| Crystal | Space group | System | Theory | Remark | Result |
|---|---|---|---|---|---|
| H-terminated Si0.5Ge0.5(100)-(2×1) with one H per dimer atom | - | etch step (*Si)2(*SiH)Ge(OH) + H2O(g) → (*Si)2Ge(OH)2 + *SiH2 (H2O breaking the Ge-Si dimer bond), at the Ge atom initially bonded to one O (1.81 Å) and three Si (2.40, 2.42, 2.46 Å), 2.46 Å bond cleaved, 1.22 nm² surface cell | rev-vdW-DF2//r²SCAN+rVV10 | r2SCAN+rVV10 missed its lab check on barriers; one random arrangement of the alloy | ΔE‡ relative to the adsorbed reactants 1.38 eV; transition-state energy relative to the separated reactants 0.90 eV; reverse barrier 1.17 eV |
| a-ZrO2/a-Al2O3 stack | - | O atom (bonded to 2 Al at 1.81 to 1.88 Å and 1 Zr at 2.22 Å; 4.4 Å from the defect's centre; 1.5 Å into the amorphous Al2O3 from the interface) at an O vacancy (charge +2; 0.6 Å into the amorphous ZrO2 from the interface) in a stack | r²SCAN ΔSCF on HSE06 geometries | atoms' shifts narrowly missed their lab check; one small model of the interface; includes a wider rearrangement of the stack; includes this model's interface dipole | O 1s XPS peak shift toward higher binding energy from the average position inside the amorphous ZrO2 before the defect is introduced 1.70 eV |
| amorphous 4:2:3 indium-gallium-zinc oxide | - | O atom (bonded to 3 In and 1 Ga at 1.99 to 2.21 Å), defect-free quenched configuration #4 | DFT (r2SCAN) | such values missed their lab check; a learned potential made the glass | ¹⁷O quadrupole coupling constant (C_Q) 2.01 MHz; EFG tensor asymmetry 0.59 |
| gaseous TaCl5(PMe3) | - | name: pentachloro(trimethylphosphine)tantalum | ωB97M-V without VV10//ωB97X-D3(BJ) | - | total dipole moment 5.93 D |
| a-HfO2/a-Al2O3 stack | - | O atom (bonded to 3 Hf at 2.05 to 2.14 Å; 3.8 Å from the defect's centre; 4.1 Å into the amorphous HfO2 from the interface) at interstitial H (charge -1; 4.2 Å into the amorphous HfO2 from the interface) in a stack | HSE06 ΔSCF | atoms' shifts narrowly missed their lab check; one small model of the interface; includes a wider rearrangement of the stack | O 1s XPS peak shift toward higher binding energy from the average position inside the amorphous HfO2 before the defect is introduced -0.46 eV |
| amorphous Si3N4 with 4.3 NH2 and 4.3 NH per nm², carrying the product of N-H* + Mo(NtBu)2(NMe2)2 → N-Mo(NtBu)2(NMe2)* + HNMe2 | - | reaction Mo(NtBu)2(NMe2)* + H2 → MoH(NtBu)(NHtBu)(NMe2)*, surface cell area 2.33 nm² | r²SCAN+rVV10 | not checked against measurements; its edge-sharing tetrahedra may be unusually reactive; one patch of a glass that a learned potential made; the slab has a lower form | transition-state energy relative to the adsorbed state 1.23 eV; transition-state energy relative to the separated reactants 1.13 eV; reaction energy before product desorption, relative to the separated reactants 0.21 eV |
| P substituting for one Al atom at a depth of 4.9 Å in Al/Sc-terminated Al3Sc(111) | - | - | BEEF-vdW on rescaled rev-vdW-DF2 geometries | the same calculation in rev-vdW-DF2 missed its lab check on pure metals | E_form(P_Al) with respect to PH3(g) − 3/2 H2(g) and solid Al -0.10 eV |
| Ca3Ir4Ge4 | I-43m, No. 217 | structure optimized with r2SCAN | r²SCAN + spin-orbit coupling + Boltzmann transport with a constant relaxation time | the same calculation in r2SCAN missed its lab check on Hall coefficients for a constant mean free path | ordinary RH (295 K, B → 0) -14.8 ×10⁻¹⁰ m³/C |
| diamond cubic Si | Fd-3m, No. 227 | complex of a Pt substitutional and a H interstitial, charge -1, C1 but nearly Cs symmetry, local vibrational mode: the 3rd highest of 3, a bend or wag of H across its bond to Pt | HSE06 at r²SCAN's lattice | the ground state's spin is unsure | harmonic mode frequency ω (64-site supercell, Brillouin zone sampled at one point) 603 cm⁻¹ |
| the aqueous cleavage of the Si-O bond of Si(OCH3)2(CH=CH2)-OCH3 by acid hydrolysis with H3O⁺ | - | 3 further explicit waters, etchant at 1 mol/L, associative path | ωB97M-V/C-PCM//B3LYP-D4 | this method missed its lab check; probably too high, as the hydronium must stay beside the bond | free energy of activation ΔG_act (25 °C, max. rise from reactants or any prior minimum) 77.7 kJ mol⁻¹; log10(k_Eyring/s⁻¹) per bond at 25 °C with 1 mol/L etchant -0.8 |
| an isolated pair of neutral Ne and I atoms | - | lowest electronic state found, relative to the separate atoms | scalar-relativistic LDA | not checked against measurements | interaction energy ΔE_int at 1.8 Å 3.628 eV; interaction energy ΔE_int at 2 Å 1.650 eV; interaction energy ΔE_int at 2.2 Å 0.690 eV; interaction energy ΔE_int at 2.4 Å 0.246 eV; interaction energy ΔE_int at 2.6 Å 0.053 eV; interaction energy ΔE_int at 2.8 Å -0.021 eV |
| Pt | Fm-3m, No. 225 | Zr_Pt at the (111) intrinsic stacking fault | RPBE on r²SCAN geometries | not checked against measurements | E_seg at the site nearest the fault plane, negative for binding -0.136 eV |
| aqueous cleavage of the Si-N bond of Si(NH2)2F-NHSiH3 (a cluster model of silicon nitride) by water (helped by NH4⁺) | - | associative attack at 1 molar etchant, with 3 more water molecules included explicitly | ωB97M-V/SMD//B3LYP-D4 | this method missed its lab check | ΔE_elec of the adduct intermediate Int3 vs. separated reactants -104.3 kJ mol⁻¹; electronic energy of TS4 (H transfer) relative to the separated reactants -72.4 kJ mol⁻¹; electronic energy of the adduct formed as the fourth intermediate, taking the reactants at infinite separation as zero -99.3 kJ mol⁻¹; electronic energy of the fifth transition state relative to the separated reactants (Si-O forms and H transfer) -75.2 kJ/mol; electronic energy change from the separated reactants to the fifth intermediate (an adduct) -124.6 kJ mol⁻¹; electronic energy of the sixth transition state relative to the separated reactants (2 H transfers) -89.5 kJ/mol |
| gaseous BF3(NCMe) | - | name: (acetonitrile)trifluoroboron | binary-encounter-Bethe (BEB) theory on Hartree-Fock orbitals with an ωB97M-V threshold | not checked against measurements; its ionization threshold is unsure | total electron impact ionisation cross-section at 200 eV 8.59 Å²; total electron impact ionisation cross-section at 500 eV 5.52 Å²; total electron impact ionisation cross-section at 1000 eV 3.47 Å² |
| wurtzite GaN | P63mc, No. 186 | Au substituting for Ga, charge state +1, 3 unpaired electrons, free-carrier scattering neglected, directionally averaged | r²SCAN + T-matrix and Boltzmann transport | this method missed its lab check on dopants that give free carriers; the defect's scattering is probably a little low; leaves out scattering by the defect's spin or reorientation | lattice thermal conductivity κL (300 K, 1e17 defects/cm³) 238 W m⁻¹ K⁻¹; κL at room temperature with 1 × 10¹⁸ defects/cm³ 226 W m⁻¹ K⁻¹; lattice heat conductivity for 1 × 10¹⁹ defects per cubic centimeter at room temperature 180 W m⁻¹ K⁻¹; κL at room temperature with 1 × 10²⁰ defects/cm³ 86.8 W m⁻¹ K⁻¹; kL (300 K, defect conc. 1e21 cm⁻³) 26.5 W m⁻¹ K⁻¹ |
| Si-Br bond cleavage in SiH2(SiH3)-Br (cluster model of halogen-etched Si) by aqueous OH⁻ | - | reactants plus 3 explicit H2O, etchant conc. 1 M, direct non-adduct route | r²SCAN-D4/SMD//B3LYP-D4 | this method missed its lab check; rough, as its top isn't a saddle | free energy of activation ΔG_act (25 °C, max. rise from reactants or any prior minimum) 30.5 kJ mol⁻¹; log10(k_Eyring/s⁻¹) per bond at 25 °C with 1 mol/L etchant 7.4 |
| HfCp2Me2 adsorbed on hydroxylated monoclinic HfO2(-111), with 2.3 terminal OH and 2.3 bridging OH per nm² | - | adsorbed as the whole molecule, 0.76 per square nanometre | r²SCAN+rVV10 | - | Bader charge on the adsorbate (net, positive for electron loss) 0.09 e; E_vac(after adsorption) − E_vac(before adsorption) -0.91 eV |
| bare Mo(110) surface | - | reaction tBuCOOH → C5H9O2* + H* (by C-H scission; tBuCOOH = pivalic acid), surface cell area 1.12 nm² | r²SCAN+rVV10 | - | qB(reacting Mo, TS) from Bader charge analysis 0.25 e; qB(reacting C, TS) from Bader charge analysis -0.25 e; qB(reacting H, TS) from Bader charge analysis -0.24 e |
| two-quintuple-layer α-In2Se3 slab (tetrahedral sides adjoining the van der Waals gap) during interlayer slip from AcBbA-BcCaB to AcBbA-CaAbC | - | biaxial strain ε = +2%, site order: bottom to top, uppercase = anion | rev-vdW-DF2 | not checked against measurements; a layer's own planes slip at some shifts, so it may keep its form only by symmetry; sensitive to the choice of valence shells | binding energy between the layers 15.73 meV/Å^2; maximum shear stress along the interlayer sliding path 337 MPa |
| wurtzite AlN with Zn on 16.7% of the cation sites and Zr on 16.7% of the cation sites | - | (0001) film at -3% biaxial strain, one quasi-random Al32Zn8Zr8N48 cell, single domain | r²SCAN+rVV10 | not checked against measurements | elastic stiffness C11 339 GPa; elastic stiffness C12 167 GPa; elastic stiffness C13 129 GPa; elastic stiffness C33 340 GPa; elastic stiffness C44 74 GPa |
| amorphous ternary oxide containing indium and zinc in a mole ratio of 1 to 3 | - | O atom (neighbours Zn at 2.08 Å (which has 5 O), Zn at 2.09 Å (5 O), In at 2.10 Å (5 O), In at 2.12 Å (5 O)), defect-free quenched configuration #2 | r²SCAN ΔSCF | not checked against measurements; a learned potential made the glass | O 1s chemical shift in binding energy, referenced to the average of all O sites in the defect-free film -0.38 eV |
| non-polar orthorhombic (Pbcn) HfO2 with Y on 6.25% of the cation sites and compensating vacancies on 1.56% of the O sites | - | stress-free, one quasi-random Hf30Y2O63 cell | DFT (r2SCAN) | - | min(apc, bpc, cpc) 4.942 Å; intermediate pseudocubic lattice constant 5.234 Å; pseudocubic long-axis length 5.716 Å |
| HCOOH on 4H-SiC(0001) terminated by one H atom per surface Si atom | - | adsorbed as the whole molecule, 1.02 per square nanometre | ωB97M-V//r²SCAN+rVV10 | not checked against measurements | electronic adsorption energy ΔE_ads, exothermic negative -0.19 eV |
| EtCp/Ni(111) | - | supercell area of 1.32 nm² | rev-vdW-DF2 | - | eΦ at an adsorbate coverage of 0.8 per nm² 4.50 eV; q_Bader per adsorbate (average, 0.8 nm⁻²) -0.26 e; eΦ at an adsorbate coverage of 1.5 per nm² 3.95 eV; q_Bader per adsorbate (average, 1.5 nm⁻²) -0.35 e; eΦ at an adsorbate coverage of 2.3 per nm² 3.64 eV; q_Bader per adsorbate (average, 2.3 nm⁻²) -0.40 e |
| N-doped amorphous Ga-Zn-O (one N_O, Ga:Zn = 1:5) | - | original O-site coordination: 1 Ga + 3 Zn at 1.82, 1.94, 2.07 and 2.11 Å, respectively | DD-PBE0 | a learned potential made the glass; not checked against measurements, and a related check on crystals missed; one site in one model; includes a lasting rearrangement of the glass | trap depth Ec − Et (+/−) 1.39 eV; trap level Et − Ev (+/−) 2.24 eV |
| substitutional Cl at a top-layer Si site of the Si-terminated C54-TiSi2(111) surface | - | off-site relaxation of Cl, indices for a cell with a < b < c | rev-vdW-DF2 | the clean surface is partly reconstructed | Δz of Cl from the topmost clean-surface atoms (positive outward) 0.46 Å; Cl displacement from the ideal lattice site 1.05 Å; closest chlorine–titanium contact distance 2.57 Å; closest chlorine–silicon contact distance 3.00 Å; Bader charge on Cl -0.69 e; maximal displacement magnitude among host atoms 0.22 Å |
| H2 as a molecular interstitial in an amorphous InGaZnO4 matrix | - | sites beside voids, averaged | DD-PBE0 | a learned potential made the glass; not checked against measurements | lowest single-hop barrier for H2 dissociation into a metal-bound H and a hydroxyl in charge state 0 0.52 eV; E_mig of the lowest-barrier single jump of H2 at q = 0 0.95 eV |
| added Mo atom in a-Si:H (H content 10 at.%) | - | Fermi energy at midgap | PBEsol on r²SCAN geometries | not checked against measurements; a learned potential made the glass; no lower charge was tried; this method may prefer other sites | thermodynamically stable charge state 0.00 e |
| gas-phase reaction BMe2(vinyl) → BHMe2 + C2H2 | - | - | transition-state theory on PBE0-D3(BJ) | not checked against measurements | log10 of the first-order rate coefficient at the high-pressure limit, in s⁻¹, at 200 °C -12.0; log10 of the first-order rate coefficient at the high-pressure limit, in s⁻¹, at 300 °C -7.5; log10 of the first-order rate coefficient at the high-pressure limit, in s⁻¹, at 400 °C -4.4 |
| reaction CH3CCHCCH3* → CH3CCHCCH2* + H* on NiAl(110) | - | - | non-spin-polarized r²SCAN+rVV10//rev-vdW-DF2 | the same calculation in rev-vdW-DF2 missed its lab check; these minima needn't be the lowest | forward barrier height from the neighboring reactant-side minimum to the saddle point 0.450 eV; transition-state energy relative to the local minimum just after it on the reaction path 0.415 eV |
| t-phase (P42/nmc) HfO2 with La and Ge dopants on 12.5% and 6.25% of the cation sites and compensating vacancies on 3.12% of the O sublattice | - | fully relaxed Hf26La4Ge2O62 supercell, one special quasi-random structure | HSE06 on r²SCAN+rVV10 geometries | not checked against measurements; the polar phase is strongly distorted; the tetragonal cell is distorted, and is tetragonal only on average | HOMO offset relative to the polar orthorhombic Pca2_1 phase, with levels aligned at the anions -0.11 eV; anion-aligned conduction band edge, with the polar Pca21 phase's conduction band edge as zero 0.18 eV |
| D024 ZrPt3 | P63/mmc | r2SCAN structure | r²SCAN + Boltzmann transport with a constant mean free path | this method missed its lab check; the bands' parts of the mean Hall coefficient nearly cancel, so unequal scattering could change even its sign; so anisotropic that a polycrystal's value can lie far from the mean | Hall carrier concentration nH at 295 K (from the magnitude of the mean RH) 1.38 ×10²² cm⁻³; Hall mobility per nm of mean free path at 295 K 0.745 cm² V⁻¹ s⁻¹ |